Calculated properties

Calculations on lanthanum zirconium palladium antimonide (LaZrPd₂Sb₂) in P3̄m1, #164 with HSE06 yield a heat of formation of -1.2 eV/atom.

With r2SCAN, we obtain for In₂LiSbTe₂ in I4̄m2, #119 a lowest zone-center optical phonon frequency (negative if imaginary) of 39.68 cm^-1.

With r2SCAN, we obtain for HfIrGa in F-43m (remark: doubtful: two programs disagree under PBEsol) a ρ of 12.66 g/cm³.

Calculations on titanium rhodium boride (Ti₂Rh₆B) in Fm3̄m, #225 with LDA yield a heat of formation of -0.7 eV/atom.